Calculated properties

formula & space group & case & method & remark & result \\
\hline
bare W(110) surface & - & reaction HfCl4 → HfCl3* + Cl* at a full inhibitor layer of benzaldehyde (bound by benzaldehyde → C7H5O* + ½ H2; 2.0 per nm²), 1.48 nm² cell, gas at 10 Pa & transition-state theory on rev-vdW-DF2//r²SCAN+rVV10 & not checked against measurements; from a constrained structure, not a true saddle; the inhibitors move aside, over an unknown barrier; with estimated vibrations & log10 of the surface reaction rate constant relative to the adsorbed state, k in s⁻¹, T = 250 °C 12.2 \\
amorphous InGaZnO_x (In/Ga/Zn molar ratio 1/3/6) & - & O atom (bonded to 1 In, 1 Ga and 1 Zn; 3.62 Å from the defect) at interstitial H (charge +1; as a hydroxyl; nearest metals Zn at 2.5 Å, In at 2.5 Å, Zn at 2.8 Å, In at 2.8 Å and Zn at 2.8 Å) & DFT-r2SCAN & such values missed their lab check; a learned potential made the glass & ¹⁷O QCC (C_Q) 4.06 MHz; quadrupolar asymmetry 0.70 \\
Al3 Ni5 & Cmmm, No. 65 & 0.2 at.% excess Al, with the a axis shorter than b & r²SCAN + transition-state theory with r²SCAN vibrations & this method missed its lab check on diffusion in compounds; a lower path may exist & diffusion activation energy Q of Ni in the c direction at 300 °C (net atomic transport, not tracer) 2.87 eV; log10 of the mass-transport (non-tracer) diffusion coefficient of Ni along the c axis in cm²/s at 100 °C -40.6; log10 of the mass-transport (non-tracer) diffusion coefficient of Ni along the c axis in cm²/s at 300 °C -27.1; log10 of the mass-transport (non-tracer) diffusion coefficient of Ni along the c axis in cm²/s at 400 °C -23.4; D$_0$,c(Ni), net-transport diffusivity, not tracer 0.01 cm²/s; activation volume of the non-tracer, net-transport diffusivity of Ni in the [001] direction 0.87 atomic volumes \\
bare Ru(0001) surface & - & reaction AlCl3 → AlCl2* + Cl* (dissociative adsorption), 1.01 nm² cell & r²SCAN+rVV10 & - & ZPE contribution to the surface reaction barrier E$_a$, referenced to the adsorbed reactant -0.01 eV; ZPE contribution to the saddle-point energy relative to the separated reactants 0.00 eV; zero-point correction to E$_{ads}$ before reaction 0.01 eV; zero-point vibrational energy (ZPVE) correction to the reaction energy of the product relative to the separated reactants 0.01 eV \\
single Li atom on free-standing monolayer 1H-MoS$_2$ with a V_MoS3 vacancy complex (one Mo and three neighbouring S, cut from the upper face) & - & - & rev-vdW-DF2 on r²SCAN+rVV10 geometries & the same calculation in r2SCAN+rVV10 missed its lab check & binding energy at the most stable site, relative to the free atom (positive = bound) 2.68 eV; transition-state energy for penetration relative to the free atom -2.43 eV; energy at the most stable site relative to an adatom on the pristine sheet -0.95 eV; energy at the through-sheet saddle point with respect to an adatom on the defect-free sheet -0.70 eV \\
gaseous GeH2(NMe2)⁺ & - & singlet, cation of: (dimethylamido)dihydridogermanium & ωB97X-D3(BJ) & - & Ge(center)–H(ligand) distance 1.512 Å; Ge–N distance 1.730 Å; H–Ge–H interatomic angle 126 °; H–Ge–N angle 117 ° \\
reaction TaCl5(g) + 3/2 [AlCl3]2(g) + 7 H2(g) → Al3Ta(s) + 14 HCl(g) & - & - & rev-vdW-DF2 & this method missed its lab check, putting depositions too far uphill & reaction energy from total electronic energies 13.60 eV; thermodynamic driving force as ΔG of reaction at 200 °C, each gas at 1 bar 10.43 eV; thermodynamic driving force as ΔG of reaction at 300 °C, each gas at 1 bar 9.77 eV; thermodynamic driving force as ΔG of reaction at 400 °C, each gas at 1 bar 9.13 eV \\
amorphous HfO2 on amorphous Al2O3 & - & Al atom (bonded to 5 O at 1.81 to 1.92 Å; 0.5 Å into the amorphous Al2O3 from the interface) in a stack & r²SCAN ΔSCF on HSE06 geometries & atoms' shifts narrowly missed their lab check; one small model of the interface; the frozen core made Al's shifts 12% off in test molecules & ΔE$_B$(Al 2p) referenced to the average line position inside the a-Al$_2$O$_3$ layer -0.12 eV \\